Calculated properties

a freestanding HfO2 membrane with (100) faces and 3 cation layers, derived from the antipolar orthorhombic Pbca polymorph (10.0 x 5.2 x 5.0 Å reference cell for hkl, uncovered surfaces) was studied in one-shot HSE06 on r2SCAN+rVV10 orbitals and geometries (remark: not checked against measurements), where its parent bulk phase energy with the monoclinic (P21/c) bulk set to zero equals 56.9 meV per cation.
Within LDA on r2SCAN+rVV10 geometries, a free-standing (011) film of 8 cation layers cut from polar orthorhombic (Pca21) Hf0.5Zr0.5O2 (polar axis c, Hf and Zr in alternate planes, 1×2 cell, with 1 × (F⁻ added on the positive face and O replaced by F on the negative face) per 75 Å² cell) (remark: not checked against measurements) is found to have a parent bulk phase energy with the monoclinic (P21/c) bulk set to zero of 43.3 meV per cation and an E_vac(P+ face) − E_vac(P− face) of -0.20 eV.